Calculations on C substituting for N in Ti2GaN (space group P63/mmc) (12.5% C) with HSE06 yield an electronic density of states near the Fermi level (within about 0.4 eV) of 0.308 states/eV per atom.
Calculations on a neutral oxygen vacancy (V_O) (site 4 of 4) in Mn2CuAs2O8 (space group P-1, no. 2) (26 atoms per supercell) with HSE06 (remark: doubtful) yield a calculated largest Eg near the Fermi energy of 2.468 eV.
Calculations on MgTe (space group P42/mnm, no. 136) with r2SCAN (remark: doubtful: the cell is unstable against strain in DFT) yield an elastic stiffness constant C11 of 6.44 GPa, an elastic stiffness constant C12 of 59.90 GPa, an elastic stiffness constant C13 of 29.58 GPa, an elastic stiffness constant C33 of 63.06 GPa and an elastic stiffness constant C44 of 11.20 GPa.
With PBEsol, we obtain for TiCoAl2(11-20) surface (space group R3m, no. 160) (5.7-Å-thick slab) a calculated band-gap energy of 0.0 eV.
Calculations on Hg5ZnSeTe5 (space group P1, no. 1) with MN15 (remark: doubtful: the k-mesh, or the interpolation on it, may be too coarse) yield a calculated largest Eg near the Fermi energy of 1.457 eV and a calculated occupied-unoccupied gap of 1.457 eV.
With PBEsol, we obtain for a neutral zinc vacancy (V_Zn) in LiZn2AlO4 (space group I-42m, no. 121) (40 atoms per supercell) a net spin magnetisation per cell of 2 μB and a max. atomic spin moment ms of 0.274 μB.
With HSE06+D3(BJ), we obtain for a two-dimensional structure of Ti2SiAsTe2 (space group P-4m2, no. 115) (thickness 1 layer) (remark: doubtful: it includes the strain energy of another functional's geometry) an E_f of -0.6 eV atom⁻¹.
With MS-B86bl, we obtain for TaAl6(001) surface (space group I4/mmm, no. 139) (14.3-Å-thick slab) a calculated band-gap energy of 0.0 eV.